{"compound": "HfTiFe2Ir2Ga2", "space_group": "P-4m2", "system": "neutral antisite Hf on the Fe sublattice (HfFe), periodic cell with 32 atoms", "method": "DFT (PBEsol)", "average outward movement of the atoms coordinating the defect site [Å]": 0.051, "largest displacement magnitude among host-lattice atoms [Å]": 0.133}
{"compound": "FeNi7", "space_group": "P4/mmm", "system": "neutral antisite Ni on the Fe sublattice (NiFe), periodic cell with 32 atoms", "method": "r2SCAN meta-GGA", "average outward movement of the atoms coordinating the defect site [Å]": -0.005, "largest displacement magnitude among host-lattice atoms [Å]": 0.012}
{"compound": "In3Al5P6Sb2", "space_group": "Cm", "system": "neutral Al monovacancy (VAl) (site 5 of 5), periodic cell with 48 atoms", "method": "r2SCAN meta-GGA", "average outward movement of the atoms coordinating the defect site [Å]": 0.075, "largest displacement magnitude among host-lattice atoms [Å]": 0.157}
{"compound": "Hf3TiVN5", "space_group": "R3m", "system": "neutral vanadium monovacancy (v_V), periodic cell with 40 atoms", "method": "r2SCAN meta-GGA", "average outward movement of the atoms coordinating the defect site [Å]": 0.061, "largest displacement magnitude among host-lattice atoms [Å]": 0.101}